Computed values

Ga-Zn-O in the amorphous phase (Ga:Zn at. ratio 2:1), O atom (bonded to 2 Ga and 1 Zn; 3.99 Å from the defect) at interstitial H (charge -1; as H on metal; nearest metals Ga at 1.6 Å, Zn at 1.9 Å, Ga at 3.0 Å, Ga at 3.3 Å and Ga at 3.6 Å) | r2SCAN meta-GGA (remark: not checked against measurements; a learned potential made the glass; usually not the lowest form at this charge; includes a lasting rearrangement of the glass; without the cell's charged background, about 0.2 eV higher per unit of positive charge; with the core hole its sign may differ) | O 1s binding energy shift in the initial-state approximation, relative to the O mean in the pristine film 0.01 eV | change in the atom's initial-state O 1s binding energy on introducing the defect 0.00 eV